When GeSSe (space group P3m1) is calculated with r²SCAN+D3(BJ) (remark: doubtful), the harmonic mean of the directional hole effective masses is 0.530 m_0.
We ran PBE+D3(BJ) on MgCd₂S₃ (space group Cm) and found that its harmonic mean of the directional hole effective masses is 0.446 m_0.
We ran rev-vdW-DF2 on a nanosheet of molybdic anhydride-II (space group P2₁/m) (1 monolayer) and found that its harmonic mean of the directional hole effective masses is 1.191 m_0.
When Si₃GeSn₂ (space group Imm2) is calculated with PW91 (remark: doubtful: the gap is so narrow that the bands may be inverted), the harmonic mean of the directional hole effective masses is 0.103 m_0.
When 1T-SnSSe is calculated with r²SCAN+rVV10 (remark: doubtful), the harmonic mean of the directional hole effective masses is 0.687 m_0.
When Rb₂SnBr₂I₄ (space group Imm2) is calculated with DFT-PBE (remark: doubtful), the harmonic mean of the directional hole effective masses is 0.880 m_0.
We ran mBJ on Mg₂CdC₃N₆ (space group C2/m) and found that its harmonic mean of the directional hole effective masses is 1.199 m_0.
When Y2ScInN4 (space group R-3m) is calculated with DFT-PBE, the harmonic mean of the directional hole effective masses is 0.554 m_0.
We ran DFT-PBEsol on Li₄Cl₃Br (space group R-3m) and found that its harmonic mean of the directional hole effective masses is 0.840 m_0, its isotropic shear modulus μ (Hill approximation) is 23.85 GPa, its VRH Young's modulus is 57.56 GPa, its elastic stiffness coefficient c11 is 64.28 GPa and its elastic stiffness coefficient c12 is 16.70 GPa.
We ran DFT-PBE on OsRuP₄ (space group P2₁/c) and found that its harmonic mean of the directional hole effective masses is 0.410 m_0, its isotropic shear modulus μ (Hill approximation) is 147.4 GPa, its VRH Young's modulus is 354.4 GPa, its maximum zone-centre phonon frequency ω_max of the modelled cell is 514.7 cm-1, its VRH Poisson's ratio is 0.202 and its longitudinal wave velocity of the polycrystalline aggregate is 7.179 km s⁻¹.
When Cd₂Zn₂PbGeO₈ (space group Pmm2) is calculated with DFT-r2SCAN (remark: doubtful), the harmonic mean of the directional hole effective masses is 1.158 m_0.
We ran DFT-r2SCAN on InGaAs₂ (space group Amm2) and found that its harmonic mean of the directional hole effective masses is 0.062 m_0.